Computed values

PBEsol run on Mg2Sc2Ir4B (I4/mmm), (101) surface, 9.4 Å film finished: electronic density of states near the Fermi level (within about 0.2 eV) = 0.408 states/eV per atom
PBEsol run on tetragonal Fe₂Ir₃Zn (110) (P4/mmm, no. 123), 7.6 Å film finished: electronic density of states near the Fermi level (within about 0.2 eV) = 1.172 states/eV per atom, spin polarization around the Fermi energy = -4.67 %, highest spin moment of any atom = 2.649 μB
r2SCAN run on V2Ru, (0001) film, about 13 Å thick ({111} on the underlying cubic axes), with Cr for the outermost V finished: electronic density of states near the Fermi level (within about 0.2 eV) = 0.778 states/eV per atom
PBEsol run on HfTa2Al2, (100) film, about 11 Å thick (on the ordered crystal's own axes), with Mg for the outermost Al finished: electronic density of states near the Fermi level (within about 0.2 eV) = 1.065 states/eV per atom
HSE06 run on tetragonal Mg₂TaPt₃ (101) (P4/mmm, no. 123), 11.1 Å film finished: electronic density of states near the Fermi level (within about 0.2 eV) = 0.350 states/eV per atom
PBEsol run on CaPd2Sn, (001) film, about 11 Å thick (on the ordered crystal's own axes) finished: electronic density of states near the Fermi level (within about 0.2 eV) = 0.393 states/eV per atom
AM05 run on tetragonal NiAu₄Zn₃ (110) (P4/mmm, no. 123), 8.8 Å film (remark: doubtful) finished: electronic density of states near the Fermi level (within about 0.2 eV) = 0.403 states/eV per atom
HSE06 run on hexagonal Y₂Zn₆Ge₃ (10-10) (P-62m, no. 189), 12.9 Å film finished: electronic density of states near the Fermi level (within about 0.2 eV) = 0.328 states/eV per atom
SOGGA run on tetragonal SmCo₂Si₂ (101) (I4/mmm, no. 139), 7.2 Å film finished: electronic density of states near the Fermi level (within about 0.2 eV) = 2.421 states/eV per atom, spin polarization around the Fermi energy = 69.05 %, highest spin moment of any atom = 5.395 μB
HSEsol run on tetragonal SrMg₂Zn₂ (I4/mmm, no. 139) finished: electronic density of states near the Fermi level (within about 0.2 eV) = 0.519 states/eV per atom
r2SCAN+SOC run on tetragonal BaCaLa (100) (P4/nmm, no. 129), 3.9 Å film (remark: doubtful: a label or description may not fit the structure that was computed) finished: electronic density of states near the Fermi level (within about 0.2 eV) = 1.719 states/eV per atom
r2SCAN-L run on LaIr2PdAl4 (R-3m) finished: electronic density of states near the Fermi level (within about 0.2 eV) = 0.408 states/eV per atom
vdW-DF3-opt1 run on tetragonal SrMgZnGa₂ (100) (I-4m2, no. 119), 6.5 Å film finished: electronic density of states near the Fermi level (within about 0.2 eV) = 0.647 states/eV per atom
r2SCAN+SOC run on orthorhombic PdAu (Pmma, no. 51) finished: electronic density of states near the Fermi level (within about 0.2 eV) = 0.655 states/eV per atom, average Fermi velocity = 3.815 10⁵ m/s
PBEsol run on RuCo₂PtAl₄, (11-20) slab, about 8 Å thick ({110} on the underlying cubic axes), with Si for the outermost Al finished: electronic density of states near the Fermi level (within about 0.2 eV) = 0.554 states/eV per atom, spin polarization around the Fermi energy = -7.14 %, highest spin moment of any atom = 0.320 μB
HSE06 run on tetragonal Nb₂PdSi₂ (100) (P4/mbm, no. 127), 12.8 Å film finished: electronic density of states near the Fermi level (within about 0.2 eV) = 0.436 states/eV per atom
LDA run on CaPd₄In₂, (100) slab, about 8 Å thick (on the ordered crystal's own axes) (remark: doubtful) finished: electronic density of states near the Fermi level (within about 0.2 eV) = 0.458 states/eV per atom
r2SCAN+D4 run on tetragonal ThAsS (101) (P4/nmm, no. 129), 3.6 Å film finished: electronic density of states near the Fermi level (within about 0.2 eV) = 0.827 states/eV per atom
HSE06 run on CaPdIn₂, (001) slab, about 8 Å thick, with Sn for the outermost In finished: electronic density of states near the Fermi level (within about 0.2 eV) = 0.530 states/eV per atom
LDA run on monoclinic BaCuSn (110) (C2/m, no. 12), 16.6 Å film finished: electronic density of states near the Fermi level (within about 0.2 eV) = 0.480 states/eV per atom
HSE06 run on tetragonal MnCo₄Ni₄ (100) (I4/mmm, no. 139), 14.8 Å film finished: electronic density of states near the Fermi level (within about 0.2 eV) = 0.269 states/eV per atom, spin polarization around the Fermi energy = 0.82 %, highest spin moment of any atom = 3.838 μB
HSE06 run on Rh₂B, (001) slab, about 8 Å thick, with Pd for the outermost Rh finished: electronic density of states near the Fermi level (within about 0.2 eV) = 0.432 states/eV per atom
SCAN+rVV10 run on rhombohedral PdSnSe₂ (11-20) (R-3m, no. 166), 7.9 Å film finished: electronic density of states near the Fermi level (within about 0.2 eV) = 0.576 states/eV per atom
MGGAC run on Ir2Co, (110) film, about 9 Å thick ({100} on the underlying cubic axes) finished: electronic density of states near the Fermi level (within about 0.2 eV) = 1.218 states/eV per atom, spin polarization around the Fermi energy = -9.01 %, highest spin moment of any atom = 2.074 μB
LDA run on C40 TiSi₂ (0001) (P6₂22, no. 180), 4.4 Å film finished: electronic density of states near the Fermi level (within about 0.2 eV) = 0.750 states/eV per atom
r2SCAN+SOC run on hexagonal InBi (11-20) (P-6m2, no. 187), 8.6 Å film (remark: doubtful) finished: electronic density of states near the Fermi level (within about 0.2 eV) = 0.502 states/eV per atom
r2SCAN+SOC run on monoclinic TaW₂Mo₈ (001) (C2/m, no. 12), 5.9 Å film finished: electronic density of states near the Fermi level (within about 0.2 eV) = 0.956 states/eV per atom
r2SCAN run on orthorhombic W₂MoCo₃ (Pmm2, no. 25) finished: electronic density of states near the Fermi level (within about 0.2 eV) = 1.082 states/eV per atom
PBEsol run on rhombohedral Ag₄In (10-11) (R-3m, no. 166), 7.7 Å film finished: electronic density of states near the Fermi level (within about 0.2 eV) = 0.335 states/eV per atom
mTASK run on orthorhombic Pd₂Al (001) (Pnma, no. 62), 15.6 Å film finished: electronic density of states near the Fermi level (within about 0.2 eV) = 0.355 states/eV per atom
r2SCAN+D3(BJ) run on Ag4Cu (P4/nmm) finished: electronic density of states near the Fermi level (within about 0.2 eV) = 0.269 states/eV per atom
BEEF-vdW run on Ti2Mo2Rh (I4/mmm), (110) surface, 4.4 Å film finished: electronic density of states near the Fermi level (within about 0.2 eV) = 1.340 states/eV per atom